Formula & Space group & Functional & Remark & Result \\
\hline
ZnSbF7 & Imma & r2SCAN meta-GGA & - & Vzz(Zn) -9.38 ×10²¹ V/m²; electric field gradient asymmetry η at the zinc nucleus 0.04; abs(CQ) for Zn 27.7 MHz; highest Zn NQR frequency 8.30 MHz; Vzz(Sb) -13.0 ×10²¹ V/m²; electric field gradient asymmetry η at the antimony nucleus 0.20 \\
Mn5AuCl12 & C2/m, No. 12 & r²SCAN+U+rVV10 & - & energy above hull (E_hull) 36 meV per atom; mass per unit volume 3.59 g/cc; formation energy per atom including spin-orbit coupling -1.383 eV atom⁻¹ \\
ZrCrP & P4/nmm, No. 129 & r²SCAN+SOC & - & MAE per unit volume 0.36 MJ/m³; anisotropy energy E_ani 0.10 meV per magnetic atom \\
CeAgPa2O8 & F222, No. 22 & HSE06 hybrid DFT & - & calculated smallest direct band-gap energy Eg,dir 2.08 eV; calculated Eg^SOC 1.86 eV \\
Li2Ti2Pt2GaAl & P-4m2, No. 115 & r2SCAN meta-GGA & - & conduction-band effective mass parallel to the ab plane 1.0 mₑ; electron effective mass along c 0.76 mₑ \\
BiNiNpO6 & P-31c, No. 163 & HSE06 hybrid DFT & - & maximum absolute site-projected moment within Ni spheres 1.69 μB \\
Y6Ge2AsSe3 & C2/m, No. 12 & r²SCAN+rVV10 & - & unscreened plasma frequency 3.19 eV; rms band velocity at the Fermi level 7.37 ×10⁵ m/s; ρ0 × λ 36.8 ×10⁻¹⁶ Ω m²; min. plasma freq. 2.72 eV; largest principal plasma frequency 3.50 eV; resistivity × MFP along the best axis 31.8 ×10⁻¹⁶ Ω m² \\
CsTlZnBr4 & P2_1/m, No. 11 & r²SCAN+rVV10 & - & conduction-band density-of-states effective mass 1.3 mₑ; NC (300 K) 3.8e+19 per cm³; CB1–CB2 separation 0.13 eV; effective hole mass 1.3 mₑ; hole density-of-states effective mass 1.5 mₑ; effective density of states in the valence band at 300 K 4.8e+19 per cm³ \\
CsAuSe3 & C2/c, No. 15 & r²SCAN+rVV10 & - & bulk modulus K 19 GPa \\
CsNaThTe3 & P2_1/m, No. 11 & r²SCAN+rVV10 & - & heat of formation -1.4 eV atom⁻¹ \\
Ba2Ni2Zn & R-3m & r²SCAN+rVV10 & - & d ln μ/d ln V of the magnetic moment μ -2.61; bulk modulus under hydrostatic loading 23.0 GPa \\
BaSrInWO6 & C2/c & r²SCAN+U & - & average Bader volume of Ba 21.4 Å3; average Bader volume of Sr 16.7 Å3; average Bader volume of In 11.0 Å3; average Bader volume of W 9.5 Å3; average Bader volume of O 13.2 Å3 \\
NaRa3PdO6 & R-3c & r2SCAN meta-GGA & - & magnetic moment per atom 0.1 Bohr magnetons per atom \\
K3MgTi7O16 & P1, No. 1 & r²SCAN+U & - & magnetic moment per atom 0.0 Bohr magnetons per atom \\
K2PbSnBr6 & R3, No. 146 & r²SCAN+rVV10 & - & volume 37 Å³ per atom \\
Sc4PdAg2Ga & R-3m, No. 166 & r2SCAN meta-GGA & metallic, and in good metals electrons carry most of the heat & bulk-to-shear modulus ratio 2.66; longitudinal speed of sound 4.81 km/s; transverse speed of sound 2.41 km/s; average sound speed v_avg 2.70 km/s; Debye temperature θD 301 K; minimal lattice thermal conductivity (k_min) 0.75 W m⁻¹ K⁻¹ \\